At the r²SCAN level, a neutral niobium vacancy in AlCNb (P4/nmm) (48-atom cell, μi = μi(pure element)) (remark: doubtful) shows a defect formation enthalpy ΔHf of 3.27 eV.

At the HSE level, a neutral carbon interstitial defect in BaGaInMg2 (I4mm) (25-atom cell, μi = μi(pure element)) (remark: doubtful: it includes the strain energy of another functional's geometry) shows a defect formation enthalpy ΔHf of 2.25 eV.

At the GGA-PBEsol level, a neutral S interstitial in Sc3AsS2 (Immm) (30-atom cell, from the pure elements) shows a defect formation enthalpy ΔHf of 2.40 eV.

At the PET-OMAD-S (machine-learned potential) level, neutral antisite arsenic on the antimony sublattice (site 4 of 4) in AlAs2In5Sb4 (P1) (36-atom cell, μi = μi(pure element)) shows a defect formation enthalpy ΔHf of -0.29 eV.

According to MACE-MPA-0 (machine-learned potential), a neutral P vacancy in Hf4GePN2 (P-6m2) (32-atom cell, from the pure elements) has a defect formation enthalpy ΔHf of 2.73 eV.

At the GGA-PBEsol level, neutral antisite magnesium on the strontium sublattice in MgPSr3 (Pm-3m) (40-atom cell, μi = μi(pure element)) shows a defect formation enthalpy ΔHf of 1.08 eV.

At the HSE level, a neutral silver vacancy (site 2 of 7) in Ag12AuSn3 (Amm2) (32-atom cell, μi = μi(pure element)) (remark: doubtful: it includes the strain energy of another functional's geometry) shows a defect formation enthalpy ΔHf of 0.47 eV.

At the GGA-PBEsol level, a neutral titanium vacancy (5-fold site) in O8SiTi3 (Cm) (36-atom cell, μi = μi(pure element)) (remark: doubtful) shows a defect formation enthalpy ΔHf of 14.86 eV.

At the PET-OMAD-S (machine-learned potential) level, a neutral vanadium vacancy (next to 8 V) in MoV3 (Fm-3m) (in the vanadium-rich limit, using a cell of 32 atoms) shows a defect formation enthalpy ΔHf of 2.57 eV.

According to HSE, neutral antisite tellurium on the germanium sublattice in GeLa4PTe2 (P2/m) (32-atom cell, μi = μi(pure element)) (remark: doubtful: it includes the strain energy of another functional's geometry) has a defect formation enthalpy ΔHf of -1.42 eV.

According to rVV10, a neutral sulfur vacancy (site 1 of 6) in NbS3SeW (P3m1) (48-atom cell, μi = μi(pure element)) has a defect formation enthalpy ΔHf of 3.60 eV.

At the HSE level, a neutral O interstitial in La6RhZn2 (P-62m) (27-atom cell, from the pure elements) (remark: doubtful: it includes the strain energy of another functional's geometry) shows a defect formation enthalpy ΔHf of -5.02 eV.

At the MACE-MPA-0 (machine-learned potential) level, a neutral tungsten vacancy (site 1 of 2) in MoSi8W3 (P4/mmm) (48-atom cell, μi = μi(pure element)) shows a defect formation enthalpy ΔHf of 3.03 eV.

According to HSE, neutral antisite copper on the aluminum sublattice (next to 8 Al, 1 Mo and 3 Ta) in Al8CuMoTa (Cm) (33-atom cell, μi = μi(pure element)) (remark: doubtful: it includes the strain energy of another functional's geometry) has a defect formation enthalpy ΔHf of 0.62 eV.

According to r²SCAN, a neutral silver vacancy (site 4 of 4) in Ag7Al (P-1) (in the silver-rich limit, using a cell of 24 atoms) has a defect formation enthalpy ΔHf of 0.76 eV.

At the MS-B86bl level, a neutral aluminum vacancy (next to 8 Ru) in Al3RhRu2 (P4/mmm) (24-atom cell, μi = μi(pure element)) (remark: doubtful: it includes the strain energy of another functional's geometry) shows a defect formation enthalpy ΔHf of 5.01 eV.

At the optPBE-vdW level, a neutral barium vacancy (site 4 of 4) in AlAu3Ba4 (Pmm2) (32-atom cell, μi = μi(pure element)) (remark: doubtful: it includes the strain energy of another functional's geometry) shows a defect formation enthalpy ΔHf of 1.72 eV.

According to MS1, a neutral oxygen vacancy in AlO6Sr2Ti (Fm-3m) (40-atom cell, μi = μi(pure element)) (remark: doubtful: it includes the strain energy of another functional's geometry) has a defect formation enthalpy ΔHf of 0.24 eV.

According to GGA-PBEsol, neutral antisite mercury on the sulfur sublattice (next to 4 Hg) in CdHg2S3 (I-4m2) (30-atom cell, μi = μi(pure element)) has a defect formation enthalpy ΔHf of 2.27 eV.

At the vdW-DF3-opt1 level, neutral antisite silver on the iridium sublattice in Ag2IrZn5 (C2/m) (32-atom cell, μi = μi(pure element)) (remark: doubtful: it includes the strain energy of another functional's geometry) shows a defect formation enthalpy ΔHf of 0.84 eV.

At the AM05 level, a neutral H interstitial in BaGa3Al4 (P4/mmm) (32-atom cell, from the pure elements) (remark: doubtful: it includes the strain energy of another functional's geometry) shows a defect formation enthalpy ΔHf of 0.39 eV.

At the SCAN level, a neutral Ga-on-In antisite (site 1 of 2) in In2Ga3Al3Sb8 (P1) (32-atom cell, from the pure elements) (remark: doubtful: it includes the strain energy of another functional's geometry) shows a defect formation enthalpy ΔHf of 0.05 eV.

According to PET-MAD-S 1.6 (machine-learned potential), a neutral palladium vacancy (site 2 of 2) in Cu3Pd3Sn2 (Pmm2) (32-atom cell, μi = μi(pure element)) has a defect formation enthalpy ΔHf of 1.01 eV.

At the DFT-LDA level, a neutral Se vacancy (site 4 of 7) in Hf4SSe7 (P3m1) (36-atom cell, from the pure elements) (remark: doubtful: it includes the strain energy of another functional's geometry) shows a defect formation enthalpy ΔHf of 3.43 eV.